DFT results

In-Ga-Zn oxide (amorphous, 1:3:2 metal atomic ratio), Ga atom (bonded to 4 O; to 5 O without the defect; 2.50 Å from the defect) at interstitial H (charge -1; as H on metal; nearest metals Zn at 1.7 Å, Zn at 2.1 Å, Ga at 2.5 Å, In at 3.2 Å and Zn at 3.4 Å)
functional: LAK on r²SCAN geometries
remark: such values missed their lab check; a learned potential made the glass; usually not the lowest form at this charge
quadrupole interaction constant C_Q of the ⁷¹Ga nucleus: 33.8 MHz

the aqueous cleavage of the B-N bond of B(OH)2-NHSiH3 (a cluster model of SiBN) by HF, 3 further explicit waters, etchant at 1 mol/L, associative path
functional: ωB97M-V/SMD//B3LYP-D4
remark: this method missed its lab check
relative electronic energy of the product complex (separated reactants set to zero): -61.3 kJ mol⁻¹

one additional N atom incorporated in an amorphous MoN matrix, average over simulation cells, zero-point energy not included
functional: PBEsol on rescaled r²SCAN geometries
remark: not checked against measurements; a most stable site has a host atom moved to another place, and a lower one may have been missed; a learned potential made the glass
solution energy per atom at the energetically most favourable site, relative to N₂(g): -0.90 eV

rock-salt Al₀.₈₃Sc₀.₁₇N doped with 33.3 at.% Ga (cation basis), zero pressure, one Al₂₄Ga₁₆Sc₈N₄₈ SQS
functional: r²SCAN+rVV10
remark: this method missed its lab check
relative energy with respect to the wurtzite phase: 386.7 meV per formula unit

amorphous SiO₂ with 4.1 OH per 100 Å² of surface, reaction O-[C3H9Si]* + AlEt3 → O-AlEt2* + [C3H9Si]Et (AlEt3 = triethylaluminium) at a full inhibitor layer of (dimethylamino)trimethylsilane (bound by SiMe3(NMe2) + H* → SiC3H9* + C2H7N; 2.8 per nm²), less one molecule per cell,, 1.45 nm² surface unit cell, gas-phase pressure of 10 Pa
functional: transition-state theory on optB88-vdW//r²SCAN+rVV10
remark: not checked against measurements; one patch of a glass that a learned potential made; the slab has a lower form; with estimated vibrations
base-10 logarithm of the unimolecular rate constant from the adsorbed state in s⁻¹ at 250 °C: -10.7

RhSi (Pnma), off-center O on Si's site
functional: DFT-r2SCAN
relaxation volume in a 192-site supercell: 0.7 Å^3
separation between the defect atom and its nearest Si neighbour: 1.80 Å
distance of the O defect atom from the centre of its site: 1.00 Å
net atomic charge of the O defect atom from Bader analysis: -1.47 e

the reaction Ru(dmbd)(CO)3(g) + 6 Al(CH3)3(g) → RuAl6(s) + dmbd(g) + 3 CO(g) + 18 CH3(g), dmbd: 2,3-dimethylbutadiene
functional: CCSD(T) with measured sublimation enthalpies and rev-vdW-DF2's formation energy of the solid
ΔH(298 K) of reaction: 30.07 eV

cubic molybdenum (Im-3m), (112)[-1-11] shear at a constant hydrostatic pressure of 8 GPa, other stress components relaxed, stress and strain relative to the hydrostatic state
functional: DFT-r2SCAN
frequency of the softest non-translational phonon mode in a small supercell under 17.5% shear strain (negative values denote imaginary modes): 2.64 THz